RaCoN3 in C2/m, (010) surface, 4.5 Å film by r2SCAN → average nearest-neighbour interatomic distance 1.696 Å, film thickness measured between the outermost atomic centers 2.158 Å, separation of the closest pair of atoms 1.170 Å
AsCrS4 in C2/m, No. 12 by HSE06 → net magnetic moment μ 0.50 μ_B/atom